Computed values

* an O dangling bond (backed by two Al) with added H near the interface of amorphous Al2O3 on monolayer WSe2, 1.3 Å into the amorphous Al2O3 from interface 1: HSE06+D3(BJ) (remark: one site in one model) net spin moment of the cell at charge 0 0.00 μB
* loss of one H atom from adsorbed H2O to the Mo(110) surface, leaving OH* and H*, at an iodine precoverage of 6.2 atoms per nm², surface cell area 1.12 nm²: harmonic transition-state theory on rev-vdW-DF2 (remark: this method missed its lab check on clean surfaces' barriers) lg(k_fwd/s⁻¹) at 200 °C 7.7, lg(k_fwd/s⁻¹) at 300 °C 8.5, lg(k_fwd/s⁻¹) at 400 °C 9.1, log10(k_rev/s⁻¹) at 300 °C, per site at unit coverages -1.1
* Si3N4 (amorphous, surface NH2: 4.3 nm⁻², surface NH: 4.3 nm⁻²), etch step (*N)2(*NH)SiF + HF(g) + NH3(g) → (*N)2SiF2 + *NH2 + NH3(g) (HF breaking the Si-N back bond (to *NH), with NH3 as the proton's relay), Si site with initial bond lengths Si-F 1.61 Å and Si-N 1.70, 1.78, 1.82 Å, breaking the 1.70 Å bond, 1.16 nm² cell: r2SCAN+rVV10 (remark: not checked against measurements; one patch of a glass that a learned potential made; one site of one small amorphous model; other bonds change too; the surface is metastable, as it has a lower form) ΔE on going from isolated reactants to isolated products at the preferred site among those tested 1.04 eV
* bilayer of GaSe-type In2SSe (S-In-In-Se from the bottom) on InSe with its upper layer shifted 5/12 of the cell's long diagonal from AbbA AccA stacking, sites lettered from the bottom, anions in capitals, strained to a common lattice, AbbA BaaB is at 1/3: r2SCAN+rVV10 (remark: not checked against measurements) energy referenced to the AbbA BaaB stacking configuration 10.82 meV per unit cell, interlayer distance between facing atomic planes 3.158 Å, dipole potential step (upper vacuum relative to lower vacuum) 127.3 mV
* H-covered Si(111), reaction Ga(CH3)3(g) + H* → Ga(CH3)2* + CH4(g) (exchange with a surface group; the two bonds swap partners) at a surface Si atom, 1.15 nm² cell: transition-state theory on HSE06-D3(BJ)//r2SCAN+rVV10 (remark: not checked against measurements) lg(r/s⁻¹) per free surface site, gas → TS, 1 Torr, 400 °C -5.6, lg(r/s⁻¹) per free surface site, gas → TS, 1 Torr, 600 °C -4.2, lg(r/s⁻¹) per free surface site, gas → TS, 1 Torr, 800 °C -3.3, lg(r/s⁻¹) per free surface site, gas → TS, 1 Torr, 1000 °C -2.7, log10[k(400 °C)/s⁻¹], starting from the adsorbed state 2.9, log10[k(600 °C)/s⁻¹], starting from the adsorbed state 4.9
* reaction Rh(EtCp)(chd)* + H* → Rh(chd)* + EtCpH* on Rh(211) precovered with 11.2 H per nm², 1.78 nm² cell, EtCpH: 1-ethylcyclopentadiene, chd: 1,3-cyclohexadiene: harmonic transition-state theory on rev-vdW-DF2 (remark: this method missed its lab check on clean surfaces' barriers; an earlier saddle may be higher; may be too fast, as any rise to the separated fragments isn't counted) log10 k_fwd (s⁻¹ per site, unit coverages) at 200 °C 6.2, log10 k_fwd (s⁻¹ per site, unit coverages) at 300 °C 7.6, log10 k_fwd (s⁻¹ per site, unit coverages) at 400 °C 8.6
* copper (space group Fm-3m), pair of substitutional Al and W atoms on the Cu sublattice, 3.55 Å pair in a 108-site cell, parent sites 3.57 Å apart, 4 host atoms common to both first shells: DFT (r2SCAN) (remark: this method missed its lab check on indium's pairs in Cu and Ag; may not be converged with the k-mesh) E_bind (> 0 attractive, < 0 repulsive) 0.042 eV
* As_Al near the Al2O3/cation-terminated In0.5Ga0.5As(001) interface, 1.5 Å into the amorphous Al2O3 from interface 1, the upper cation-terminated (001) face of In0.5Ga0.5As against Al2O3, at a site bonded to 4 O: hybrid DFT (HSE06) (remark: one site in one model; this method missed its lab check) Fermi contact coupling of 115In at the atom carrying the most spin, charge state -1 6894.2 MHz
* Mn occupying the Al sublattice at the Σ9 (221)[1-10] symmetric tilt boundary of CsCl-structured NiAl, solute coverage 4.06 atoms/nm²: r2SCAN + Landauer transport (remark: this method missed its lab check on pure metals' clean boundaries; a lower structure may exist; the functionals differ widely on the added resistance; what a magnetic solute adds depends strongly on the functional; may not be converged) spin-up resistance-area product 2.29 fΩ m², RA_↓ 2.48 fΩ m²
* 3C-carborundum (space group F-43m), In_C defect, q = +1, spin state 2S = 2: r2SCAN + T-matrix (remark: not checked against measurements; the defect's scattering is probably a little low; a charged defect's resonance can depend on the cell's size; leaves out scattering by the defect's spin or reorientation; rough, as its electronic state depends on the k-points) lowest phonon resonance frequency (sharp or broad resonance) in the scattering phase shifts 2.9 THz
* substitutional copper (Cu_In) with additional hydrogen near the a-HfO2/a-In2O3 heterointerface, 3.2 Å into the a-In2O3 from interface 1: hybrid DFT (HSE06) (remark: one site in one model; its depth differs with its charge) net spin moment of the cell at charge +3 0.00 μB
* non-crystalline Si4O5N2, reaction Si-N + H2 → Si-H + H-N of one molecule with one Si-N bond, mean of representative bonds, n = 3: r2SCAN on r2SCAN+rVV10 geometries (remark: the same calculation in r2SCAN+rVV10 missed its lab check on reaction energies; a learned potential made the glass; at some sites the attacked bond doesn't fully break) energy of reaction from the separated gas molecule and glass, negative when energetically favored 1.52 eV
* O-site N dopant in amorphous InGaZnO (In/Ga/Zn = 5/1/3), on a host O site, original nearest neighbours Zn (1.91 Å), Zn (1.99 Å) and In (2.25 Å): HISS (remark: a learned potential made the glass; not checked against measurements, and a related check on crystals missed; a single hole may be bound too weakly; one site in one model) effective electron–electron correlation energy U -0.73 eV
* amorphous In-Ga-Zn oxide (In:Ga:Zn = 4:1:1), Ga atom (bonded to 4 O; 3.86 Å from the defect) at an O vacancy (charge +2; the missing O was bonded to 2 In, 1 Ga and 1 Zn; nearest metals Zn at 2.2 Å, Ga at 2.3 Å, In at 2.5 Å, In at 2.5 Å and Ga at 3.2 Å): DFT (r2SCAN) (remark: not checked against measurements; a learned potential made the glass; includes a lasting rearrangement of the glass; without the cell's charged background, about 0.2 eV higher per unit of positive charge; with the core hole its sign may differ) initial-state ΔBE(Ga 1s) vs. the Ga mean in the defect-free film -0.04 eV, initial-state ΔBE(Ga 1s) vs. the same atom without the defect 0.09 eV
* amorphous InGaO_x (In/Ga = 1/1), Ga atom (bonded to 4 O; 2.70 Å from the defect) at an O vacancy (charge +2; the missing O was bonded to 3 In and 1 Ga; nearest metals In at 2.4 Å, In at 2.5 Å, Ga at 2.7 Å, In at 2.7 Å and Ga at 3.2 Å): HSE06 on r2SCAN geometries (remark: such values missed their lab check; a learned potential made the glass; the structure isn't a minimum in HSE06) ⁷¹Ga C_Q 18.9 MHz
* gas-phase addition Mo((CH3)3CN)2(N(CH3)2)2 + HCl → Mo((CH3)3CNH)((CH3)3CN)(N(CH3)2)2Cl: ωB97X-D3(BJ) H–Cl distance in the product (broken bond) 2.36 Å, product Mayer bond order for the broken hydrogen–chlorine bond 0.00, Mo–Cl internuclear separation for the product's new bond 2.53 Å, Mo–Cl Mayer bond order in the product (new bond) 0.87, H–N internuclear separation for the product's new bond 1.01 Å, H–N Mayer bond order in the product (new bond) 0.92